Calculated properties

| Crystal | System | Functional | Remark | Bader atomic charge q(N) in the core-hole final state, hole charge counted [e] | on-site spin magnetic moment μ$_s$ of N (XPS final state, with core hole) [Bohr magnetons] | Bader electron gain ΔN of the adsorbate in response to core ionization (overestimates the transferred charge) |
|---|---|---|---|---|---|---|
| amorphous Al$_2$O$_3$ surface with OH at an areal density of 7.2 nm⁻² | N atom (in NH; bonded to H, and to O of the surface; accepting an H bond from O) of reacted atomic N (turned into NH (with H from the slab, on O)), areal coverage of 0.90 per square nanometer | r²SCAN on r²SCAN+rVV10 geometries | one small patch, and a learned potential made the glass; the surface is metastable, as it has a lower form; other products may be lower; less sure, as electrons probably drifted into a level that the hole pulls down | -0.49 | 0.25 | 0.83 |